Simulation summary

Formula  Case  Method  Dipole moment [D]
gaseous SiI3OCH3  -  ωB97X-D3(BJ)  1.62
gaseous W(OSiH3)Cl4  -  ωB97X-D3(BJ)  3.42
gaseous Mo((CH3)3CN)2(N(CH3)2)I  -  ωB97X-D3(BJ)  4.30
gaseous Mo((CH3)3CN)2(CH3NCH2)(N(CH3)2)  -  ωB97X-D3(BJ)  0.85
gaseous SbCl2(NEtMe)  name: dichloro(ethylmethylamido)antimony  ωB97M-V without VV10//ωB97X-D3(BJ)  3.40
gaseous Y(iPr-fmd)3  name: tris(N,N'-diisopropylformamidinato)yttrium  ωB97M-V without VV10//ωB97X-D3(BJ)  0.01
gaseous CrO2Et2  name: diethyldioxochromium  ωB97M-V without VV10//ωB97X-D3(BJ)  3.23
gaseous V(OOH)Cl3  -  ωB97X-D3(BJ)  2.84